DFT results

| crystal | symmetry | system | method | remark | result |
|---|---|---|---|---|---|
| hexagonal In3RhSc3Sn2 (10-10) surface | P-62m, no. 189 | 6.3 Å film | DFT (PBEsol) | - | surface formation energy 0.93 J/m^2 |
| tetragonal AgAuBi2Sr2 | P-4m2, no. 115 | - | DFT (r2SCAN) | - | volume per atom 30.4 A^3/atom |
| hexagonal Mg2MnNi3 | P63/mmc, no. 194 | - | DFT (PBEsol) | - | bulk modulus 125 GPa |
| InSbSe | - | Pb substituting for Sb (site 2 of 2) in a sheet, 1 in 12 | r2SCAN+rVV10 | doubtful | CBM depth below vacuum 4.82 eV |
| cubic InMgRhZr | F-43m, no. 216 | - | SOGGA | - | calculated largest gap near E_F 0.457 eV; calculated energy gap between occupied and unoccupied states 0.457 eV |
| rhombohedral O12ReSc6 (11-20) surface | R-3, no. 148 | 9.2 Å film | DFT (r2SCAN) | - | CBM depth below vacuum 2.29 eV |
| BiSO3F | P21/m | (010) surface, 7.1 Å film | hybrid DFT (HSE06) | - | ionisation energy 7.13 eV |
| CoC4N2H8O4 | C2/m | sheet, 2 layers | PBEsol+DMFT | - | max. long-lived d moment (PM state) 2.869 μ_B; largest instantaneous d-shell magnetic moment 2.895 μ_B |